Task: estimate the DFT (r2SCAN) result for CaAc₂PtO₆ (P2₁/c).
Answer: zz component of the Ca electric-field-gradient tensor in its principal axis system 0.30 ×10²¹ V/m², Ca quadrupolar asymmetry parameter ηQ 0.87, magnitude of the Ca quadrupole coupling constant 0.293 MHz, highest NQR transition frequency for Ca 0.058 MHz, zz component of the Ac electric-field-gradient tensor in its principal axis system -24.3 ×10²¹ V/m² and Ac quadrupolar asymmetry parameter ηQ 0.26

Q: What does DFT (r2SCAN) give for Ti₅C₄O (R3̄m)?
A: The bare plasma frequency ωpl is 3.76 eV, the Fermi velocity vF (rms) is 3.52 ×10⁵ m/s, the bulk resistivity × electron mean free path is 13.2 ×10⁻¹⁶ Ω m², the lowest Drude plasma frequency is 3.53 eV, the Drude plasma energy (maximum over directions) is 4.20 eV and the ρ × λ (best axis) is 9.71 ×10⁻¹⁶ Ω m².

Task: estimate the DFT (r2SCAN) result for CuPdSbSe₃ (P2₁2₁2₁).
Answer: ΔE(VB1–VB2) 0.00 eV

Task: estimate the DFT (r2SCAN) result for K₂Mo₃As₄O₂₀ (C2/c).
Answer: occupation n_4p per As atom 1.2, occupied As 4p band center relative to the valence band maximum -4.85 eV, occupation n_2p per O atom 4.8 and occupied O 2p band center relative to the valence band maximum -2.27 eV

Task: estimate the DFT (r2SCAN) result for Zr₅SnSb₃ (P6₃/mcm).
Answer: bare plasma frequency ωpl 2.89 eV, Fermi velocity vF (rms) 3.29 ×10⁵ m/s, bulk resistivity × electron mean free path 21.8 ×10⁻¹⁶ Ω m², lowest Drude plasma frequency 2.66 eV, Drude plasma energy (maximum over directions) 3.31 eV and ρ × λ (best axis) 19.2 ×10⁻¹⁶ Ω m²

Task: estimate the r2SCAN+rVV10 result for K3Y3NpSe8 (R-3m).
Answer: formation energy per atom -1.96 eV per atom

Q: What does DFT (r2SCAN) give for CaPdBN (P4/nmm)?
A: The bulk modulus is 128 GPa.

Task: estimate the DFT (r2SCAN) result for InAl₃N₄ (Cm).
Answer: me* at 20° from the (100) plane normal 0.25 mₑ, effective mass mn* for electrons 20° away from the c axis 0.27 mₑ and conduction-band effective mass along b 0.28 mₑ

Task: estimate the DFT (r2SCAN) result for Ir2MoIn (P4/mmm).
Answer: unscreened Drude plasma frequency ħω_p 6.33 eV, lowest plasmon energy ħω_pl 13.20 eV, localised surface plasmon Q factor (−ε1/ε2) for 633 nm light 0.06, percentage of solar radiation absorbed by an opaque slab 37 %, visible transmittance T_vis at a film thickness of 10 nm 17 % and hyperbolic bandwidth 0.00 eV

Task: estimate the DFT (r2SCAN) result for RhCu₈ (I4/mmm).
Answer: formation energy per atom 0.01 eV per atom

Q: What does DFT (r2SCAN) give for CsSi(P₂O₇)F (P2₁)?
A: The zz component of the Cs electric-field-gradient tensor in its principal axis system is -2.26 ×10²¹ V/m², the Cs quadrupolar asymmetry parameter ηQ is 0.79, the magnitude of the Cs quadrupole coupling constant is 0.188 MHz, the highest NQR transition frequency for Cs is 0.038 MHz, the zz component of the Si electric-field-gradient tensor in its principal axis system is -1.12 ×10²¹ V/m² and the Si quadrupolar asymmetry parameter ηQ is 0.26.

Q: What does hybrid DFT (HSE06) give for BiMnO₂Cl (P2₁/m)?
A: The largest unsigned sphere-projected magnetic moment among manganese sites is 4.17 Bohr magnetons.

Task: estimate the DFT (r2SCAN) result for TiZn₇ (R3̄m).
Answer: ε1 at 633 nm 5.4 and imaginary part of the dielectric function at 633 nm 32

Q: What does DFT (r2SCAN) give for LaSc2Pt4Al (R-3m)?
A: The calculated band-gap energy (incl. SOC) is 0.00 eV.

Task: estimate the DFT (r2SCAN) result for Ba₂Sn₂Ge (C2/m).
Answer: Fermi-level density of states 0.42 per eV per atom

Task: estimate the DFT (r2SCAN) result for PtAuTeO₆ (C2/c).
Answer: calculated Eg (direct) 0.58 eV and calculated band-gap energy (incl. SOC) 0.56 eV

Task: estimate the DFT (r2SCAN) result for Rh₆CuAl₅ (Cmmm).
Answer: zz component of the Cu electric-field-gradient tensor in its principal axis system -0.42 ×10²¹ V/m², Cu quadrupolar asymmetry parameter ηQ 0.45, magnitude of the Cu quadrupole coupling constant 2.25 MHz and highest NQR transition frequency for Cu 1.16 MHz

Q: What does DFT (r2SCAN) give for rhombohedral sodium hexafluoroarsenate?
A: The bulk-to-shear modulus ratio is 1.12, the longitudinal wave speed cL is 2.80 km s⁻¹, the shear wave velocity is 1.79 km s⁻¹, the Debye velocity is 1.96 km s⁻¹, the Debye temperature is 245 K and the theoretical minimum κL is 0.62 W/(m·K).

Q: What does DFT (r2SCAN) give for SrOsTeO₆ (P312)?
A: The m*_DOS (electrons) is 16 mₑ, the 300 K effective density of conduction-band states NC is 1.5e+21 per cm³, the energy distance to the next-lowest conduction band with the same spin orientation is 0.09 eV, the mh is 2.0 mₑ, the effective hole mass for density of states calculations is 4.4 mₑ and the effective valence band density of states (300 K) is 2.3e+20 per cm³.

Task: estimate the DFT (r2SCAN) result for ScTi3Ni4 (R-3m).
Answer: ε″ (interband, 3 eV) 19 and ε″ (interband, 5 eV) 11

Task: estimate the DFT (r2SCAN) result for HoRuGe (Pnma).
Answer: Fermi-level density of states 0.75 per eV per atom

Q: What does r2SCAN+U give for MnCr₂VO₈ (Cmmm)?
A: The volume magnetization μ0M is 0.20 T and the P(EF) is 100 %.

Task: estimate the DFT (r2SCAN) result for TaCoRhCu (Pmmm).
Answer: atomic volume 13.1 Å³/atom

Task: estimate the r2SCAN+U result for Y₂NpO₆ (Immm).
Answer: formation energy per atom -3.54 eV per atom